Computed values

Crystal	Space group	System	Functional	Remark	Result
AgCdAlTe3	Cm	aluminum-site iron, at the allowed chemical potentials that minimize its formation energy	r2SCAN+rVV10 with HSE06 band edges	-	defect formation energy E^f for a mid-gap Fermi level 0.27 eV
polar orthorhombic HfO2	-	H_i diffusion, q = -1	DFT (r2SCAN)	this method missed its lab check	diffusion barrier along [1 0 0] 0.77 eV
Ag2HgSiTe2Se2	C2	(100) surface, ending in Ag over Te, from the bulk band edges	r2SCAN+rVV10	-	CBM depth below vacuum 4.4 eV
CuPO3F	P-1	(111) surface, ending in OF over Cu	DFT (r2SCAN)	-	surface energy 0.4 J m⁻²
LaRu2As2	I4/mmm	-	DFT (r2SCAN)	-	volume per atom 19 A^3/atom
(001)-oriented TaCo2B surface	P21/c	outermost layer Ta, subsurface B	DFT (r2SCAN)	-	surface energy 3.7 J m⁻²
(110)-oriented Zr5Si2Te surface	I4/mcm	outermost layer Zr2Te2, subsurface 2 Zr and, on the other side, outermost layer 2 Zr, subsurface Si	DFT (r2SCAN)	-	average surface energy 1.93 J m⁻²; isotropic part of the mean tensile surface stress 2.3 N/m
Mg6SeS5	C2/m	-	DFT (r2SCAN)	-	calculated E_g 3.2 eV